First-principles data

1. m-hafnium(IV) oxide, Ti interstitial defect, charge +1, spin 1/2, about Ci symmetry, nucleus: Hf with 7 O at 2.03 to 2.24 Å, 3.3 Å from the atom with the most spin, mean of 2 alike: DD-PBE0 on HSE06 geometries (remark: hardly checked against measurements for such a metal; the isotropic part lacks core polarization) A_iso(¹⁷⁷Hf) 2.48 MHz, dipolar ¹⁷⁷Hf hyperfine coupling constant T (A∥ = a_iso + 2T) 0.17 MHz